First-principles data

[RPBE + dilute-defect thermodynamics] intermetallic Ni5Al3 (Cmmm), 0.2 at.% excess Al, with the a axis shorter than b (remark: the same calculation in r2SCAN missed its lab check on diffusion in compounds; a lower path may exist; a lower form of the defect may exist): effective activation energy at 300 °C of diffusion by the Ni antisite-vacancy pair, formation plus migration (along b) = 4.26 eV